Computed values

| formula | space group | functional | optical dielectric constant (real part, 633 nm) | imaginary permittivity ε″ at 633 nm |
|---|---|---|---|---|
| Ca12MgZn6 | Im-3 | r2SCAN | -10 | 5.7 |